According to transition-state theory on rev-vdW-DF2//r2SCAN+rVV10, the reaction Ru(C6H6)(chd) → C12H13Ru* + H* (by C-H scission; Ru(C6H6)(chd) = (benzene)(1,3-cyclohexadiene)ruthenium) at a full inhibitor layer of (dimethylamino)trimethylsilane (bound by SiMe3(NMe2) → SiC5H14N* + ½ H2; 1.9 per nm²) on Ru(0001) (clean surface) (surface cell area 1.57 nm², p = 10 Pa) (remark: not checked against measurements; the inhibitors move aside, over an unknown barrier; with estimated vibrations) has a log10 of the rate constant of the reaction from the adsorbed state in s⁻¹ (250 °C) of 10.9, a log10 of the reverse rate constant in s⁻¹ (250 °C) of 7.3 and a log10 of the reaction probability per collision (250 °C) of -2.9.
According to transition-state theory on HSE06-D3(BJ)//r2SCAN+rVV10, the reaction AsH3 → AsH2* + H* on amorphous Al2O3 with 7.2×10¹⁴ OH/cm² (surface cell area 1.11 nm², p = 10 Pa) (remark: r2SCAN+rVV10 missed its lab check on sticking probabilities; one patch of a glass that a learned potential made; the slab has a lower form; with estimated vibrations) has a log10 of the rate constant of the reaction from the adsorbed state in s⁻¹ (250 °C) of -6.7.
At the transition-state theory on ωB97M-V//r2SCAN+rVV10 level, the reaction O-[C5H10F3Si]* + Ru(EtCp)2 → O-Ru(EtCp)* + [C5H10F3Si]EtCp (Ru(EtCp)2 = bis(ethylcyclopentadienyl)ruthenium) at a full inhibitor layer of (dimethylamino)dimethyl(3,3,3-trifluoropropyl)silane (bound by SiMe2(C2H4CF3)(NMe2) + H* → SiC5H10F3* + C2H7N; 0.7 per nm²) on methylated amorphous SiO2 (a model of SiOCH), with 2.8 Si-CH3 and 1.4 OH per nm² (1.45 nm² cell, gas at 10 Pa) (remark: not checked against measurements; a higher saddle may lie on the way; from a constrained structure, not a true saddle; one patch of a glass that a learned potential made; the slab may have a lower form; with estimated vibrations) shows a log10 of the rate constant of the reaction from the adsorbed state in s⁻¹ (250 °C) of -19.9.
According to transition-state theory on rev-vdW-DF2//r2SCAN+rVV10, the reaction RuO4 → RuO4(H)* (in which the surface's Si-H bond parts, with what it took from the surface in brackets) on (0001)-oriented β-Si3N4 surface exposing 6.0 Si-H sites/nm² and 6.0 NH sites/nm² (surface cell area 1.50 nm², p = 10 Pa) (remark: this method missed its lab check on sticking probabilities; an electron probably moves on adsorption; the path was followed in a higher electronic state; with estimated vibrations) has a log10 of the rate constant of the reaction from the adsorbed state in s⁻¹ (250 °C) of 9.2.
At the transition-state theory on optB88-vdW//r2SCAN+rVV10 level, the reaction Ru(EtCp)2 → Ru(EtCp)* + EtCp* (Ru(EtCp)2 = bis(ethylcyclopentadienyl)ruthenium) at a full inhibitor layer of iodoethane (bound by EtI → C2H5* + I*; 2.7 per nm²), less one molecule per cell, on Cu(111) (clean surface) (surface cell area 1.48 nm², p = 10 Pa) (remark: not checked against measurements; an unconfirmed saddle; the inhibitors move aside, over an unknown barrier; with estimated vibrations) shows a log10 of the rate constant of the reaction from the adsorbed state in s⁻¹ (250 °C) of -7.7.
At the transition-state theory on rev-vdW-DF2//r2SCAN+rVV10 level, the reaction [CH3O3S]* + MoCl5 → Cl* + [CH3O3S]MoCl4* at a full inhibitor layer of methanesulfonic acid (bound by MeSO3H → CH3SO3* + ½ H2; 6.1 per nm²), less one molecule per cell, on W(110) (clean surface) (surface cell area 1.48 nm², p = 10 Pa) (remark: not checked against measurements; the reference layer relaxed to a lower form; with estimated vibrations) shows a log10 of the rate constant of the reaction from the adsorbed state in s⁻¹ (400 °C) of -3.8.
According to transition-state theory on rev-vdW-DF2//r2SCAN+rVV10, the reaction Mo(NtBu)2(NMe2)2 → Mo(NtBu)(NMe2)2* + NtBu* (Mo(NtBu)2(NMe2)2 = bis(tert-butylimido)bis(dimethylamido)molybdenum) at a full inhibitor layer of ethanol (bound by EtOH → C2H5O* + ½ H2; 5.9 per nm²), less one molecule per cell, on bare Mo(110) (1.54 nm² cell, gas at 10 Pa) (remark: not checked against measurements; a higher saddle may lie on the way; a lower path may exist; from a constrained structure, not a true saddle; the reference layer relaxed to a lower form; with estimated vibrations) has a log10 of the rate constant of the reaction from the adsorbed state in s⁻¹ (250 °C) of -31.9.
At the transition-state theory on rev-vdW-DF2//r2SCAN+rVV10 level, the reaction OH* + BuSH → SBu* + H2O (BuSH = butanethiol) on amorphous HfO2 with 6.7 OH per nm² (1.19 nm² cell, gas at 10 Pa) (remark: this method missed its lab check on sticking probabilities; a lower path may exist; one patch of a glass that a learned potential made; with estimated vibrations) shows a log10 of the rate constant of the reaction from the adsorbed state in s⁻¹ (250 °C) of 8.9.
According to transition-state theory on optB88-vdW//r2SCAN+rVV10, the reaction [C4H7O]* + Ru(chd)(CO)3 → [C4H7O]Ru(chd)(CO)2* + CO (Ru(chd)(CO)3 = tricarbonyl(1,3-cyclohexadiene)ruthenium) at a full inhibitor layer of butanal (bound by butanal → C4H7O* + ½ H2; 5.6 per nm²), less one molecule per cell, on clean TiN(100) surface (surface cell area 1.78 nm², p = 10 Pa) (remark: not checked against measurements; its electronic state is in doubt; with estimated vibrations) has a log10 of the rate constant of the reaction from the adsorbed state in s⁻¹ (250 °C) of -12.5.